InGaNAs (space group Pmn21) by PET-OMat-S (machine-learned potential) -> volume 19.4 Å³/atom
L21 GaRu2Ti by r2SCAN -> volume 13.9 Å³/atom